According to DFT-HSE06, TaWMo4RuIr (Pmm2) has a calculated band-gap energy of 0.00 eV. According to DFT-r2SCAN, a neutral Al vacancy (site 1 of 3) in Ga2Al3As4Sb (Imm2) (30-atom cell) has a mean outward NN displacement Δr around the defect of -0.073 Å and a maximum atomic displacement in the host lattice of 0.127 Å. At the DFT-PBEsol level, F-site O (O(F)) in NaRhF6 (No. 225) (16.7% O-doped) (remark: doubtful: the smearing may have much effect on the result) shows a total magnetization of the cell of 2.868 Bohr magnetons and a maximum local spin moment of 1.080 Bohr magnetons. According to DD-r2SCANH, a neutral O vacancy (1-fold site) in RbNbAsO5Cl (P4/nmm) (36-atom cell) (remark: doubtful) has a calculated largest energy gap near the Fermi level of 3.709 eV.